Simulation summary

orthorhombic ZrHfGe$_2$ (Pmc2$_1$), (010) surface plane, film 5.3 angstroms in thickness
functional: HSE06 hybrid DFT
work function φ: 4.0 eV

Hf3Ir2RhAl3 (P-62m), (10-10) surface, 12.4 Å film
functional: r²SCAN+rVV10
work function φ: 4.3 eV

tetragonal Pt$_5$Ir$_4$ (I4/mmm), (100) surface plane, film 16.5 angstroms in thickness
functional: r2SCAN meta-GGA
work function φ: 5.1 eV

tetragonal AlWTi$_2$ (P4/mmm), (110) surface plane, film 4.6 angstroms in thickness
functional: DFT (PBEsol)
work function φ: 4.5 eV

monoclinic Ga$_2$Zn$_3$Ag$_3$ (C2/m), (010) surface plane, film 8.5 angstroms in thickness
functional: r2SCAN meta-GGA
work function φ: 4.2 eV

tetragonal PtCaSiGe$_2$ (I4mm), (100) surface plane, film 13.1 angstroms in thickness
functional: HSE06 hybrid DFT
work function φ: 4.2 eV

CaScSe2 (R-3m), (11-20) surface, 5.9 Å film
functional: DFT-LDA
work function φ: 3.1 eV

Y6C2NTe3 (C2/m), (010) surface, 11.3 Å film
functional: r²SCAN+SOC
work function φ: 3.1 eV

tetragonal Sn$_4$Ni (P4/nbm), (100) surface plane, film 12.5 angstroms in thickness
functional: DFT (PBEsol)
work function φ: 4.2 eV

tetragonal RuCr$_2$V$_3$ (P4/mmm), (101) surface plane, film 8.3 angstroms in thickness
functional: DFT-LDA
work function φ: 3.7 eV

monoclinic Pd$_8$Si$_2$P (C2/m), (110) surface plane, film 11.6 angstroms in thickness
functional: r2SCAN meta-GGA
work function φ: 4.5 eV

hexagonal AgAu (P$\bar{6}$m2), (11$\bar{2}$0) surface plane, film 8.6 angstroms in thickness
functional: WC
work function φ: 4.6 eV

Ag$_4$Au, slab cut parallel to the (001) plane, film thickness ~10 Å, {100}-oriented with respect to the parent cubic axes
functional: HSE12+SOC
remark: doubtful
work function φ: 4.0 eV

Sr8Ag (I4/mmm), (101) surface, 8.4 Å film
functional: r2SCAN meta-GGA
work function φ: 2.5 eV

TiMoReS6, neutral Mo-on-S antisite (next to 2 Mo and 1 Ti) in a sheet, 27-atom cell
functional: r²SCAN+SOC
remark: doubtful
work function φ: 5.0 eV

orthorhombic Sn$_6$CuLa$_2$ (Amm2), (010) surface plane, film 4.5 angstroms in thickness
functional: DFT (PBEsol)
work function φ: 4.2 eV